| Compound | Symmetry | Case | Method | Remark | Result |
|---|---|---|---|---|---|
| CoFeNi2 | P4/mmm | neutral nickel vacancy (V_Ni), 32-atom cell | PBEsol+DMFT | - | highest long-lived on-site d-electron moment in the paramagnetic (PM) phase 2.440 μ_B; max. d-shell μ_inst 2.703 μ_B |
| Ni5AlSe2 | I4/mmm | - | PBEsol+DMFT | - | highest long-lived on-site d-electron moment in the paramagnetic (PM) phase 0.090 μ_B; max. d-shell μ_inst 1.021 μ_B; quasiparticle mass enhancement 1.390 |
| L12 Pt3V | - | hafnium incorporated on the platinum sublattice (Hf_Pt), 1 in 24 | PBEsol+DMFT | - | highest long-lived on-site d-electron moment in the paramagnetic (PM) phase 1.584 μ_B; max. d-shell μ_inst 2.328 μ_B |
| PtRu | P-6m2 | - | PBEsol+DMFT | - | highest long-lived on-site d-electron moment in the paramagnetic (PM) phase 0.261 μ_B; max. d-shell μ_inst 1.632 μ_B; quasiparticle mass enhancement 1.188 |
| MgO5SiV | Cc | - | PBEsol+DMFT | - | highest long-lived on-site d-electron moment in the paramagnetic (PM) phase 1.021 μ_B; max. d-shell μ_inst 1.564 μ_B |
| Fe2Co3 | - | (0001) film, about 10 Å thick ({111} on the underlying cubic axes) | PBEsol+DMFT | not the ground state | highest long-lived on-site d-electron moment in the paramagnetic (PM) phase 1.903 μ_B; max. d-shell μ_inst 2.459 μ_B; quasiparticle mass enhancement 2.978 |
| Sr2Mn3As2O2 | C2/m | - | PBEsol+DMFT | - | highest long-lived on-site d-electron moment in the paramagnetic (PM) phase 4.627 μ_B; max. d-shell μ_inst 4.664 μ_B |
| FeMnNi12Pt2 | P4/mmm | neutral antisite nickel on the platinum sublattice (Ni_Pt) (site 2 of 2), 32-atom cell | PBEsol+DMFT | - | highest long-lived on-site d-electron moment in the paramagnetic (PM) phase 3.621 μ_B; max. d-shell μ_inst 3.763 μ_B |
| O5Sr2Ti2 | P4/mmm | - | PBEsol+DMFT | - | highest long-lived on-site d-electron moment in the paramagnetic (PM) phase 0.176 μ_B; max. d-shell μ_inst 1.316 μ_B |
| MnFe4B2P | Fmmm | Se substituting for P, 1 in 4 | PBEsol+DMFT | - | highest long-lived on-site d-electron moment in the paramagnetic (PM) phase 1.792 μ_B; max. d-shell μ_inst 2.503 μ_B |
| Co2La2Mg3 | C2/m | (100) facet, 9.9 Å film | PBEsol+DMFT | - | highest long-lived on-site d-electron moment in the paramagnetic (PM) phase 0.338 μ_B; max. d-shell μ_inst 1.465 μ_B; quasiparticle mass enhancement 1.377 |
| Na2NbS4V | P-6m2 | molybdenum incorporated on the vanadium sublattice (Mo_V), 1 in 4 | PBEsol+DMFT | - | highest long-lived on-site d-electron moment in the paramagnetic (PM) phase 0.658 μ_B; max. d-shell μ_inst 1.906 μ_B |